Simulation summary

r²SCAN on HSE06 geometries gives N on O's site next to interstitial Cu in alpha-Al2O3 (space group R-3c) (charge +3, spin 3/2, about C1 symmetry, nucleus: Al with 5 O at 1.78 to 2.03 Å, 1 N at 1.99 Å and 1 Cu at 2.28 Å, 1.99 Å from the atom with the most spin) (remark: the isotropic part lacks core polarization) an isotropic ²⁷Al HFCC of -9.11 MHz and a ²⁷Al anisotropic hyperfine constant b (A∥ = a + 2b) of 0.92 MHz.
HSE06 gives Au_Al in aluminum nitride (AlN) (charge 0, spin 1, about C1 symmetry, nucleus: Al with 4 N at 1.87 to 1.90 Å, 3.14 Å from the atom with the most spin) (remark: the isotropic part lacks core polarization) an isotropic ²⁷Al HFCC of -6.25 MHz and a ²⁷Al anisotropic hyperfine constant b (A∥ = a + 2b) of 0.31 MHz.